Simulation summary

bare Si(100) p(2×2) surface with tilted dimers, surface Si atom (bonded to 3 Si, and to N of the adsorbate; 0.4 Å below the adsorbate-free surface's top heavy atom; one of 2 alike) beside intact adsorbed ZrCp(NMe2)3, coverage 0.85 per nm² by HSE06 ΔSCF on r2SCAN+rVV10 geometries (remark: its lab check passed, but had no case like this; partly dissociated, with a bond stretched by over 18%) → Si 2p3/2 binding energy (referenced to the vacuum level of the adsorbate-free surface, calibrated to one measured line) 104.77 eV, Si 2p3/2 core-level shift with respect to the substrate line 0.48 eV
dried a-SiO2 with strained, exposed Si atoms and 1.4 free OH groups per nm², surface Si atom (bonded to 4 O and H; 1.5 Å below the adsorbate-free surface's top heavy atom) beside intact adsorbed SiHMe3, coverage 0.69 per nm² by PBEsol ΔSCF on r2SCAN+rVV10 geometries (remark: its lab check passed, but had no case like this; one small patch, and a learned potential made the glass; the surface is metastable, as it has a lower form; at best metastable, as a reacted form is lower) → Si 2p3/2 binding energy (referenced to the vacuum level of the adsorbate-free surface, calibrated to one measured line) 108.99 eV, Si 2p3/2 core-level shift with respect to the substrate line 0.42 eV